Simulation summary

With r²SCAN, we obtain for neutral V_O (4-fold site) in Bi₂InO₄F [C2/m, No. 12] (24 atoms per supercell, pure elements as reference) a defect formation enthalpy ΔH_f of 4.00 eV.

With r²SCAN, we obtain for a neutral Si vacancy (3-fold site) in LaPtSi2 [Cmcm] (32-atom cell, from the pure elements) a defect formation enthalpy ΔH_f of 1.68 eV.

With BEEF-vdW, we obtain for neutral Cᵢ in SrIr₂GaSn intermetallic [P4/nmm, No. 129] (30 atoms per supercell, pure elements as reference) (remark: doubtful: it includes the strain energy of another functional's geometry) a defect formation enthalpy ΔH_f of 2.31 eV.

With PET-OMat-S (machine-learned potential), we obtain for neutral Hᵢ in barium copper silicide (Ba₃Cu₃Si₂) [R-3m, No. 166] (32 atoms per supercell, pure elements as reference) a defect formation enthalpy ΔH_f of -0.16 eV.

Calculations on a neutral C interstitial in Sc4Ni5Zn [P4/mmm] (40-atom cell, from the pure elements) with SG4 (remark: doubtful: it includes the strain energy of another functional's geometry) yield a defect formation enthalpy ΔH_f of -0.21 eV.

Calculations on neutral V_Ca in calcium copper phosphide (CaCu₂P₂) [I4/mmm, No. 139] (25 atoms per supercell, pure elements as reference) with N12 yield a defect formation enthalpy ΔH_f of 2.00 eV.

Calculations on neutral V_Bi (5-fold site) in Sr₂Pd₄GeBi₃ [P-4m2, No. 115] (30 atoms per supercell, pure elements as reference) with GGA-PBEsol yield a defect formation enthalpy ΔH_f of 1.78 eV.

With r2SCAN+D4, we obtain for neutral Al_Ga (site 2 of 5) in ordered Ga₀.₆₂₅Al₀.₃₇₅Se₀.₅S₀.₅ [P3m1, No. 156] (48 atoms per supercell, pure elements as reference) (remark: doubtful: it includes the strain energy of another functional's geometry) a defect formation enthalpy ΔH_f of -0.34 eV.